{"formula": "Si(111), with one H on each top Si atom", "case": "reaction Si-H* + Si2Cl6 → Si-Si(SiCl3)Cl2* + HCl (ligand exchange on a hydrogen-ended surface; SiCl3 = trichlorosilyl), 1.15 nm² cell", "xc": "transition-state theory on HSE06-D3(BJ)//r²SCAN+rVV10 with a ωB97M-V cluster correction", "remark": "not checked against measurements", "log10 of the rate of crossing the barrier in s⁻¹ (from the gas at 1 Torr, per free site, 100 °C)": -29.4, "log10 of the rate of crossing the barrier in s⁻¹ (from the gas at 1 Torr, per free site, 200 °C)": -23.1, "log10 of the rate of crossing the barrier in s⁻¹ (from the gas at 1 Torr, per free site, 300 °C)": -18.9, "log10 of the rate of crossing the barrier in s⁻¹ (from the gas at 1 Torr, per free site, 400 °C)": -15.9, "log10 of the rate constant of crossing the barrier in s⁻¹ (from the adsorbed state, 100 °C)": -22.8, "log10 of the rate constant of crossing the barrier in s⁻¹ (from the adsorbed state, 200 °C)": -15.3}
{"formula": "a-SiO2 with 4.1 OH/nm²", "case": "etch step (*O)3SiF + H2O(g) → (*O)2SiF(OH) + *OH (H2O breaking the Si-O back bond), four-coordinate silicon site, initial bond distances 1.59 Å to fluorine and 1.60, 1.63 and 1.63 Å to oxygen, 1.45 nm² cell", "xc": "transition-state theory on RPBE//r²SCAN+rVV10", "remark": "r2SCAN+rVV10 missed its lab check on barriers; one patch of a glass that a learned potential made; one site of one small amorphous model; the reference surface relaxed to a lower form; the surface is metastable, as it has a lower form", "log10 of the rate of crossing the barrier in s⁻¹ (from the gas at 1 Torr, per free site, 250 °C)": -9.5, "log10 of the rate of crossing the barrier in s⁻¹ (from the gas at 1 Torr, per free site, 600 °C)": -5.1, "log10 of the rate constant of crossing the barrier in s⁻¹ (from the adsorbed state, 25 °C)": -12.3, "log10 of the rate constant of crossing the barrier in s⁻¹ (from the adsorbed state, 250 °C)": -2.0, "log10 of the rate constant of crossing the barrier in s⁻¹ (from the adsorbed state, 600 °C)": 3.4}
{"formula": "adsorbate-free Si(001)-(2×1)", "case": "reaction SiH3CH3(g) → SiH2CH3* + H* (dissociative adsorption) at the two atoms of one dimer (bare Ge and bare Ge), 2.36 nm² surface cell", "xc": "transition-state theory on RPBE//r²SCAN+rVV10", "remark": "r2SCAN+rVV10 missed its lab check on barriers", "log10 of the rate of crossing the barrier in s⁻¹ (from the gas at 1 Torr, per free site, 400 °C)": -3.3, "log10 of the rate of crossing the barrier in s⁻¹ (from the gas at 1 Torr, per free site, 600 °C)": -2.0, "log10 of the rate of crossing the barrier in s⁻¹ (from the gas at 1 Torr, per free site, 800 °C)": -1.2, "log10 of the rate of crossing the barrier in s⁻¹ (from the gas at 1 Torr, per free site, 1000 °C)": -0.5}